First-principles data

A neutral La-on-In antisite in CaLa2In [P4/mmm] (32-atom cell) was studied in DFT (PBEsol), where its mean density of states in a window of roughly ±0.4 eV centred on EF equals 1.214 states/eV per atom.
P incorporated on the Sb sublattice (P(Sb)) (site 1 of 2) in tetragonal Zr2TiNi4Sb4 [I-42m] (sublattice concentration 1/12) was studied in hybrid DFT (HSE06) (remark: doubtful: it includes the strain energy of another functional's geometry), where its ΔE_sub equals 0.11 eV.
Within BEEF-vdW, a neutral Zr vacancy in Sc2PbZrO6 [Pmn21] (40-atom cell, from the pure elements) (remark: doubtful: it includes the strain energy of another functional's geometry) is found to have a formation energy E_f of 10.84 eV.
Within DFT (PBEsol), monoclinic MnAlB [C2/m] is found to have a volume per atom of 10.2 Å3/atom.